DFT results

At the RPBE ΔSCF on r2SCAN+rVV10 geometries level, a C atom (in CH3; bonded to 3 H, and to 2 Cu of the surface; one of 2 alike) of reacted InMe3 (split into CH3In (on Cu) and 2 × CH3 (on Cu)) on pristine Cu(100) (coverage 0.99 per nm²) (remark: not checked against measurements; other products may be lower) shows a core-level C 1s binding-energy shift (relative to C bonded to 3 H and In in gaseous InMe3, after adding the adsorbate-free surface's work function) of -1.41 eV.
At the r2SCAN ΔSCF on r2SCAN+rVV10 geometries level, a C atom (bonded to 3 H and Si) of intact adsorbed SiMeCl3 on clean TiN(100) surface (coverage 0.86 per nm²) (remark: not checked against measurements; at best metastable, as a reacted form is lower) shows a core-level C 1s binding-energy shift (relative to C bonded to 3 H and Si in gaseous SiMeCl3, after adding the adsorbate-free surface's work function) of -3.06 eV, an initial-state part of the C 1s shift (relative to C bonded to 3 H and Si in gaseous SiMeCl3, after adding the adsorbate-free surface's work function) of -0.89 eV and a final-state (screening) part of the C 1s shift (relative to C bonded to 3 H and Si in gaseous SiMeCl3, after adding the adsorbate-free surface's work function) of -2.17 eV.
At the PBEsol ΔSCF on r2SCAN+rVV10 geometries level, a C atom (in C4H9O; bonded to 3 H and C; one of 3 alike) of the adsorbed product of the step OH* + tBuOH → OtBu* + H2O on hydroxylated anatase TiO2(001), with 4.7 terminal OH per nm² (coverage 0.78 per nm²) (remark: not checked against measurements; the real surface's full reconstruction is left out; the product may have lower forms) shows a core-level C 1s binding-energy shift (relative to C bonded to 3 H and C in gaseous tBuOH) of -0.67 eV.
At the PBEsol ΔSCF on r2SCAN+rVV10 geometries level, a C atom (in C7H11HfN; bonded to H, 2 C and Hf; one of 5 alike) of the adsorbed product of the step O-H* + O-Hf(C5H5)(NMe2)2* → (O)2Hf(C5H5)(NMe2)* + HNMe2 (earlier: HfCp(NMe2)3 binds at O-H and loses NMe2 as HNMe2) on ZrO2(001) (monoclinic, hydroxylated, bridging OH at 7.5 nm⁻²) (coverage 0.93 per nm²) (remark: not checked against measurements; the product may have lower forms) shows a core-level C 1s binding-energy shift (relative to C bonded to H, 2 C and Hf in gaseous HfCp(NMe2)3) of -0.28 eV.
At the r2SCAN ΔSCF on r2SCAN+rVV10 geometries level, a C atom (in C5MoO5; bonded to O and Mo; one of 5 alike) of reacted Mo(CO)6 (split into C5MoO5 (on O) and CO (on W)) on O(2×1)/W(110) with threefold-hollow adsorption at θ_O = 0.5 (coverage 0.88 per nm²) (remark: not checked against measurements; other products may be lower) shows a core-level C 1s binding-energy shift (relative to C bonded to O and Mo in gaseous hexacarbonylmolybdenum, after adding the adsorbate-free surface's work function) of -2.22 eV, an initial-state part of the C 1s shift (relative to C bonded to O and Mo in gaseous hexacarbonylmolybdenum, after adding the adsorbate-free surface's work function) of 0.04 eV and a final-state (screening) part of the C 1s shift (relative to C bonded to O and Mo in gaseous hexacarbonylmolybdenum, after adding the adsorbate-free surface's work function) of -2.26 eV.
According to HSE06 ΔSCF on r2SCAN+rVV10 geometries, a C atom (in a molecule with no bond to the surface; bonded to 3 H and C) of intact adsorbed SiMe3(OEt) on hydroxylated α-Al2O3(0001), with 15.3 bridging OH per nm² (coverage 0.73 per nm²) (remark: not checked against measurements) has a core-level C 1s binding-energy shift (relative to C bonded to 3 H and C in gaseous SiMe3(OEt)) of -0.81 eV.
At the HSE06 ΔSCF on r2SCAN+rVV10 geometries level, a C atom (in a molecule with no bond to the surface; bonded to H and 2 N; C-N 1.32 to 1.34 Å) of intact adsorbed 1,2,4-triazole on Si(100)-(2×1), with one OH and one H on each dimer, and every OH on the same side of the row (coverage 0.85 per nm²) (remark: not checked against measurements; the surface is metastable, as it has a lower form) shows a core-level C 1s binding-energy shift (relative to C bonded to H and 2 N in gaseous triazole, 1.32 and 1.34 Å from its heavy neighbours) of -1.31 eV.
According to r2SCAN ΔSCF on r2SCAN+rVV10 geometries, a C atom (in C6H16O4V; bonded to 3 H and C; one of 4 alike) of the adsorbed product of the step O-VO(OiPr)2* + H2O → O-V(OH)2(OiPr)2* (earlier: VO(OiPr)3 binds at O-H and loses OiPr as iPrOH) on (101) surface of α-cristobalite SiO2 with a single-silanol density of 4.9 nm⁻² (coverage 0.61 per nm²) (remark: not checked against measurements; the product may have lower forms) has a core-level C 1s binding-energy shift (relative to C bonded to 3 H and C in gaseous VO(OiPr)3) of -0.17 eV, an initial-state part of the C 1s shift (relative to C bonded to 3 H and C in gaseous VO(OiPr)3) of 0.51 eV and a final-state (screening) part of the C 1s shift (relative to C bonded to 3 H and C in gaseous VO(OiPr)3) of -0.68 eV.
At the r2SCAN ΔSCF on r2SCAN+rVV10 geometries level, a C atom (bonded to O and Mo; one of 6 alike) of intact adsorbed Mo(CO)6 on amorphous HfO2 with 6.7 F atoms/nm² (coverage 0.84 per nm²) (remark: not checked against measurements; one small patch, and a learned potential made the glass; the surface is metastable, as it has a lower form) shows a core-level C 1s binding-energy shift (relative to C bonded to O and Mo in gaseous hexacarbonylmolybdenum) of -0.02 eV, an initial-state part of the C 1s shift (relative to C bonded to O and Mo in gaseous hexacarbonylmolybdenum) of 0.77 eV and a final-state (screening) part of the C 1s shift (relative to C bonded to O and Mo in gaseous hexacarbonylmolybdenum) of -0.79 eV.
At the PBEsol ΔSCF on r2SCAN+rVV10 geometries level, a C atom (in C5H7CuO2; bonded to O and 2 C; one of 2 alike) of the adsorbed product of the step Cu(acac)2 → Cu(acac)* + acac* on pristine Ir(111) (coverage 0.98 per nm²) (remark: not checked against measurements; the product may have lower forms; a charge-transfer final state, so the main line may lie higher) shows a core-level C 1s binding-energy shift (relative to C bonded to 4 H in gaseous CH4, after adding the adsorbate-free surface's work function) of 0.81 eV.
According to r2SCAN ΔSCF on r2SCAN+rVV10 geometries, a C atom (bonded to O and Mo, and to 2 Pd of the surface) of intact adsorbed Mo(CO)6 on pristine Pd(111) (coverage 0.95 per nm²) (remark: not checked against measurements; at best metastable, as a reacted form is lower) has a core-level C 1s binding-energy shift (relative to C bonded to O and Mo in gaseous hexacarbonylmolybdenum, after adding the adsorbate-free surface's work function) of -2.70 eV, an initial-state part of the C 1s shift (relative to C bonded to O and Mo in gaseous hexacarbonylmolybdenum, after adding the adsorbate-free surface's work function) of 0.36 eV and a final-state (screening) part of the C 1s shift (relative to C bonded to O and Mo in gaseous hexacarbonylmolybdenum, after adding the adsorbate-free surface's work function) of -3.06 eV.
At the r2SCAN ΔSCF on r2SCAN+rVV10 geometries level, a C atom (in C6H17N2Si; bonded to 2 H and Si, and to Si of the surface) of reacted SiMe2(NMe2)2 (split into C6H17N2Si (on N and Si) and H (on N)) on clean (0001) surface of β-Si3N4 (coverage 0.67 per nm²) (remark: not checked against measurements; the surface is metastable, as it has a lower form; other products may be lower) shows a core-level C 1s binding-energy shift (relative to C bonded to 3 H and Si in gaseous SiMe2(NMe2)2) of -0.30 eV, an initial-state part of the C 1s shift (relative to C bonded to 3 H and Si in gaseous SiMe2(NMe2)2) of 1.54 eV and a final-state (screening) part of the C 1s shift (relative to C bonded to 3 H and Si in gaseous SiMe2(NMe2)2) of -1.84 eV.
According to r2SCAN ΔSCF on r2SCAN+rVV10 geometries, a C atom (in C9H24HfN3; bonded to 2 H, N and C; one of 3 alike) of the adsorbed product of the step O-H* + Hf(NEtMe)4 → O-Hf(NEtMe)3* + HNEtMe on hydroxylated ZnO(10-10) surface of wurtzite with 3.0 terminal OH, 3.0 bridging OH and 3.0 H2O molecules per nm² (coverage 0.75 per nm²) (remark: not checked against measurements; the product may have lower forms) has a core-level C 1s binding-energy shift (relative to C bonded to 2 H, N and C in gaseous Hf(NEtMe)4) of -0.75 eV, an initial-state part of the C 1s shift (relative to C bonded to 2 H, N and C in gaseous Hf(NEtMe)4) of 0.02 eV and a final-state (screening) part of the C 1s shift (relative to C bonded to 2 H, N and C in gaseous Hf(NEtMe)4) of -0.77 eV.
At the PBEsol ΔSCF on r2SCAN+rVV10 geometries level, a C atom (bonded to 3 H and Si; one of 3 alike) of intact adsorbed SiMe3(OMe) on pristine Ru(0001) (coverage 0.99 per nm²) (remark: not checked against measurements; the hole is probably overscreened in this small cell; a charge-transfer final state, so the main line may lie higher) shows a core-level C 1s binding-energy shift (relative to C bonded to 3 H and Si in gaseous SiMe3(OMe), after adding the adsorbate-free surface's work function) of 0.32 eV.
At the r2SCAN ΔSCF on r2SCAN+rVV10 geometries level, a C atom (in C9H17HfN2; bonded to 3 H and N; one of 4 alike) of reacted HfCp(NMe2)3 (split into C9H17HfN2 (on Ge) and C2H6N (on Si)) on clean Si0.5Ge0.5(100)-p(2×2) with buckled dimers (coverage 0.82 per nm²) (remark: not checked against measurements; one random arrangement of the alloy; other products may be lower) shows a core-level C 1s binding-energy shift (relative to C bonded to 3 H and N in gaseous HfCp(NMe2)3) of 0.37 eV, an initial-state part of the C 1s shift (relative to C bonded to 3 H and N in gaseous HfCp(NMe2)3) of 1.42 eV and a final-state (screening) part of the C 1s shift (relative to C bonded to 3 H and N in gaseous HfCp(NMe2)3) of -1.05 eV.
At the PBEsol ΔSCF on HSE06 geometries level, a C atom (bonded to 4 Si at 1.86 to 1.91 Å; 2.2 Å from the defect's centre; 3.9 Å into the 4H-SiC from the interface at the Si face (0001) of 4H-SiC) at interstitial H (charge -1; 5.2 Å into the 4H-SiC from the interface at the Si face (0001) of 4H-SiC) in a stack of 4H-SiC(0001) with an overlayer of Al2O3 (remark: atoms' shifts narrowly missed their lab check; one small model of the interface) shows a core-level C 1s binding-energy shift (relative to the same atom without the defect) of -0.58 eV, an initial-state part of the C 1s shift (relative to the same atom without the defect) of -0.57 eV and a final-state (screening) part of the C 1s shift (relative to the same atom without the defect) of -0.01 eV.
At the r2SCAN ΔSCF level, the carbon-lithium pair (C_{As}–Li_{i}) in ZB GaAs (charge 0, atom: C with 4 Ga at 2.08 to 2.10 Å and 1 Li at 2.21 Å, part of the defect) (remark: such values missed their lab check; one k-point can split like atoms by about 0.3 eV) shows a core-level C 1s binding-energy shift (relative to C on As's site at charge -1) of 0.48 eV, an initial-state part of the C 1s shift (relative to C on As's site at charge -1) of 0.52 eV and a final-state (screening) part of the C 1s shift (relative to C on As's site at charge -1) of -0.04 eV.